Ge8SiC7 in P3m1, no. 156, ε_biax = +0.8% in the (0001) plane
functional: GFN1-xTB (tight binding)
remark: doubtful: it relaxed to a cell whose proportions differ from the given one's by over 8%
DOS near E_F (about ±0.4 eV): 0.254 states/eV per atom
strain energy: 1.705 meV atom⁻¹
average in-plane stress (σ_xx + σ_yy)/2 (tensile > 0): 2.476 GPa

CoNi7B4 in Cmm2
functional: optB86b-vdW
DOS near E_F (about ±0.4 eV): 0.727 states/eV per atom
near-E_F spin polarization: -7.60 %
largest local magnetic moment (spin contribution): 0.500 μ_B

C13H11Br2N2Sb in Cm, no. 8, at 4 GPa
functional: r2SCAN
ε(0): 6

Cu5Ga intermetallic in Cmmm, no. 65
functional: PBEsol
volume: 12 Å^3/atom

cesium potassium chromium telluride (CsK2Cr3Te6) in C2/m, no. 12, ISPIN = 1
functional: PBEsol
energy difference ΔE relative to the ferromagnetically initialised solution: 994.2 meV per Cr atom

CTe2 in Pbcn, no. 60
functional: r²SCAN+D3(BJ)
volume: 35 Å^3/atom

dhcp Co, ISPIN = 1
functional: rMS-RPBEl
DOS near E_F (about ±0.4 eV): 2.084 states/eV per atom

PbCd2SeTe2 in P3m1, no. 156
functional: SevenNet-0 (machine-learned potential)
Hill shear modulus: 7.28 GPa
Young's modulus (Voigt–Reuss–Hill average): 20.29 GPa
elastic stiffness coefficient c11: 42.83 GPa
elastic stiffness coefficient c12: 24.78 GPa
elastic stiffness coefficient c13: 24.99 GPa
elastic stiffness coefficient c33: 51.12 GPa